Task: estimate the HSE06 result for a neutral Zn-on-Cu antisite (14-fold site) in Cu3ZnAl2 in Imma (24-atom cell).
Answer: density of states within about 0.4 eV of the Fermi energy 0.158 states/eV per atom

Task: estimate the r2SCAN result for a neutral In-site vacancy (site 2 of 4) in monoclinic As5 In6 N1 in Cm (36-atom cell, from the pure elements).
Answer: ΔE$_f$ 3.6 eV